DFT results

We ran DFT (PBEsol) on monoclinic Al<sub>2</sub>GaInSb<sub>3</sub>As in Cm, monoclinic and found that its mean nearest-neighbour (NN) distance of arsenic for a coordination number of 6 is 2.678 angstrom and its mean nearest-neighbour (NN) distance of antimony for a coordination number of 6 is 2.916 angstrom.
When Ag2BiAsO6 in C2 is calculated with DFT (r2SCAN), the mean nearest-neighbour (NN) distance of arsenic for a coordination number of 6 is 1.861 angstrom and the mean nearest-neighbour (NN) distance of bismuth for a coordination number of 6 is 2.122 angstrom.
When monoclinic La<sub>3</sub>SbBiAs in C2/c, monoclinic is calculated with DFT (r2SCAN), the mean nearest-neighbour (NN) distance of arsenic for a coordination number of 6 is 3.172 angstrom and the mean nearest-neighbour (NN) distance of bismuth for a coordination number of 6 is 3.290 angstrom.
When monoclinic Sc<sub>2</sub>SbAsSe<sub>6</sub> in Pm, monoclinic is calculated with DFT (PBEsol), the mean nearest-neighbour (NN) distance of arsenic for a coordination number of 6 is 2.720 angstrom and the mean nearest-neighbour (NN) distance of antimony for a coordination number of 6 is 2.878 angstrom.